{"compound": "AlNbO4", "space_group": "Pbcn, #60", "system": "(010) facet, 11.3 Å slab", "method": "revPBE", "ionization potential [eV]": 6.51}